{"compound": "PbSn4Te5", "space_group": "R-3m", "method": "PET-MAD-S 1.6 (machine-learned potential)", "C44 [GPa]": 35.72, "ν (Hill average)": 0.271, "v_L (polycrystal) [km s⁻¹]": 3.142, "aggregate shear-wave velocity V_S [km s⁻¹]": 1.761, "Debye temperature Θ_D from the average sound velocity [K]": 181.7}
{"compound": "Cd1 Cu3 Mg1 Sn1", "space_group": "P6_3mc", "method": "PET-OMAD-S (machine-learned potential)", "C44 [GPa]": 21.59, "ν (Hill average)": 0.355, "v_L (polycrystal) [km s⁻¹]": 4.158, "aggregate shear-wave velocity V_S [km s⁻¹]": 1.971, "Debye temperature Θ_D from the average sound velocity [K]": 262.8}